Ru5PdSi4 [P4/mmm]
functional: r2SCAN meta-GGA
bulk resistivity at room temperature: 20 μΩ-cm